Simulation summary

[WC] Zr4GeC2S (P-6m2) (remark: doubtful: it includes the strain energy of another functional's geometry): formation energy = -1.25 eV per atom